## Cd3Sn2Se2Te3 (C2/m)
DFT (LDA) results
N(E) within ~0.2 eV of E_F: 0.194 states/eV per atom

## trigonal Sn₅SSe₅Te₄ (P3m1, trigonal), biaxially strained by -1% in the (0001) plane
r2SCAN+D3(BJ) results
computed band gap E_g: 0.0 eV

## rhombohedral MgAlInSiO₆ (R3, rhombohedral)
mBJ results
computed smallest valence-to-conduction band gap at the same k-point: 5.708 eV

## MnAl (Pm-3m), +2.4% biaxial strain in the (001) plane
DFT (LDA) results
magnetization M: 0.9 μB per atom

## trigonal Mn₂Fe₃Al₄ (P3̄m1, trigonal)
DFT (r2SCAN) results
N(E) within ~0.2 eV of E_F: 0.468 states/eV per atom
near-E_F spin polarization: -24.61 %
largest on-site spin moment: 3.176 μB

## monoclinic Ag₃POS₃ (Cm, monoclinic)
optB88-vdW results
computed smallest valence-to-conduction band gap at the same k-point: 1.200 eV

## tetragonal Ba₂BiI (P4/mmm, tetragonal)
DFT (r2SCAN) results
volume: 46 Å^3/atom

## trigonal Rh₅Co (P3̄m1, trigonal), biaxially strained by +1% in the (0001) plane
vdW-DF-cx results
magnetization M: 0.3 μB per atom

## GaBr2I (C2/m), at 2 GPa
r2SCAN+D3(BJ) results
unit-cell parameter a: 12.10 angstrom
lattice parameter b: 7.152 angstrom
c: 7.251 angstrom
D_calc: 4.561 g/cm³
mean nearest-neighbour distance: 2.360 angstrom
minimum distance from Ga to its nearest neighbors: 2.265 angstrom

## CsAgZnSe2 (Cmme), on the lattice of CsAuZnSe2
GW (G0W0 from r2SCAN) results
computed band gap E_g: 3.1 eV

## orthorhombic Ta₅Sb (Cmmm, orthorhombic)
DFT (LDA) results
formation energy from the elements: 0.0 eV per atom

## orthorhombic Ta₃VCo₂ (Fmm2, orthorhombic), ε = +1.5% along [001], all other strain components zero
DFT (PBEsol) results
computed band gap E_g: 0.0 eV